Simulation summary

Formula, Space group, Case, Method, Remark, Result, measured
Hf4AsGaN2, #187, -, DFT-r2SCAN, -, density 11.99 g cm⁻³; average nearest-neighbor distance 2.393 Å; unit-cell parameter a 3.310 Å; length of lattice vector c 12.94 Å; As-site bond length averaged over the 12 nearest neighbours 2.992 Å, -
γ''-NbNi3, #139, -, DFT-r2SCAN, -, density 9.264 g cm⁻³; average nearest-neighbor distance 2.550 Å; unit-cell parameter a 3.606 Å; length of lattice vector c 7.417 Å; Nb-site bond length averaged over the 12 nearest neighbours 2.574 Å, "a = 3.624, c = 7.406 Å (γ'' (body-centred tetragonal))"
CaMgPtGe2, #119, -, DFT-PBEsol, -, lowest optical phonon frequency at Γ (imaginary shown as negative) 83.25 1/cm; basal-plane resistivity due to electron-phonon scattering at 300 K 13.49 μΩ·cm; c-axis resistivity due to electron-phonon scattering at 300 K 16.74 μΩ·cm; total EPC strength λ 0.235; conduction-electron mean free path at 300 K 13.55 nm, -
ZnCd4S2Se3, #160, biaxially strained by -1% in the (0001) plane, PET-OMAD-S (machine-learned potential), -, "strain energy per atom 1.452 meV per atom; average in-plane normal stress (+ tensile, − compressive) -0.923 GPa", -
CsKOsO4, I-4, -, MACE-MPA-0 (machine-learned potential), -, cell volume per atom 27 Å^3/atom, -
ZrCoNiSi2, #119, uniaxially strained by -2% along [001], DFT-r2SCAN, -, average strain perpendicular to the loading direction 0.702 %, -
Y2Sc, #63, -, DFT-r2SCAN, -, D(E) averaged from about 0.4 eV below to about 0.4 eV above E_F 1.664 states/eV per atom; intraband plasma frequency ω_p (isotropic average) 3.310 eV; direction-averaged ρλ 11.86 10⁻¹⁶ Ω m², -
KYPo2, #194, -, r²SCANh, -, calculated band gap E_g 2.0 eV, -
NiC2N2SeS, #8, uniaxially strained by +3% along [010], r²SCAN+rVV10, -, longest N–X distance (X = first-shell neighbor) 1.166 Å; average strain perpendicular to the loading direction -0.731 %, -
SrO2, #63, cell parameters taken from CaO2, DFT-PBEsol, -, calculated minimum direct band gap 3.024 eV, -
Ag3Cu, #139, -, PET-OMat-S (machine-learned potential), without LO-TO splitting, highest-frequency Γ mode without LO–TO splitting 172 1/cm, -
Rb2I2BrCl, #8, periodic 1/1 multilayer, SCAN0, -, calculated band gap E_g 3.9 eV, -
Sr4IrRu, #123, -, DFT-HSE06, -, cell volume per atom 32 Å^3/atom, -
K2H2S, C2/c, -, evGW0@r²SCAN, -, calculated minimum direct band gap 6.499 eV, -
CdSb2, #98, -, DFT-r2SCAN, -, VRH shear modulus G 16.32 GPa; E_VRH 42.22 GPa; elastic stiffness c11 40.17 GPa; elastic stiffness c12 30.27 GPa; elastic stiffness c13 26.44 GPa, -
MgZn3S2Se2, R-3m, -, DFT-r2SCAN, -, cell volume per atom 18 Å^3/atom, -
Zr2MoTiSi4, #6, -, MACE-MPA-0 (machine-learned potential), -, lowest optical phonon frequency at Γ (imaginary shown as negative) 117.5 1/cm, -
TlCl2Br, #8, external pressure of 1.5 GPa, r²SCAN+D3(BJ), without LO-TO splitting, highest-frequency Γ mode without LO–TO splitting 249 1/cm, -
Al4Se3S3, #8, "+1% uniaxial deformation along [001], cell otherwise fixed", HSE06+D3(BJ), -, lowest optical phonon frequency at Γ (imaginary shown as negative) 55.12 1/cm, -
La6AsPSe4, #12, -, OFR2, doubtful: it includes the strain energy of another functional's geometry, formation enthalpy -2.1 eV per atom, -
LaRh3Al2, #191, -, PET-OMat-S (machine-learned potential), -, VRH shear modulus G 67.63 GPa; E_VRH 173.2 GPa; elastic stiffness c11 219.8 GPa; elastic stiffness c12 64.08 GPa; elastic stiffness c13 97.60 GPa; elastic stiffness c33 229.8 GPa, -
Te2Se, #186, uniaxially strained by +2% along [1-100], DFT (LDA), -, strain energy per atom 1.752 meV per atom; uniaxial normal stress (compression negative) 0.970 GPa, -
Cu4ZrS4, #121, biaxially strained by -0.8% in the (110) plane, DFT-r2SCAN, -, static dielectric constant 10, -
AuGeBi, #156, -, DFT-r2SCAN, -, D(E) averaged from about 0.2 eV below to about 0.2 eV above E_F 0.449 states/eV per atom; average Fermi velocity 10.85 10⁵ m/s, -